ωB97X-D3(BJ) run on protolysis reaction HfF₄(g) + HN(CH₃)₂(g) → Hf(N(CH₃)₂)F₃(g) + HF(g) finished: length of the new hafnium–nitrogen bond in the first reaction product = 2.00 Å, BO_Mayer(Hf–N) of the new bond in product 1 = 1.08, Hirshfeld charge q(Hf) in the first product = 0.93 e, H-F bond length in the second product (bond formed by the reaction) = 0.93 Å, Mayer bond order (MBO) of the newly formed H–F bond in the second product = 0.97
ωB97X-D3(BJ) run on the product complex of the gas-phase ligand exchange Hf(N(CH3)2)4 + Al(CH3)3 → Hf(N(CH3)2)3(CH3) + Al(N(CH3)2)(CH3)2, singlet finished: length of the Hf–N bond that is cleaved in the reaction = 2.37 Å, bond order (Mayer) of the Hf–N bond broken on going from reactants to products = 0.45, length of the Al–C bond that is cleaved in the reaction = 4.62 Å, bond order (Mayer) of the Al–C bond broken on going from reactants to products = 0.00, d(Hf–C) for the bond formed by the reaction = 2.26 Å, Mayer bond order of the Hf–C bond formed in the reaction = 1.08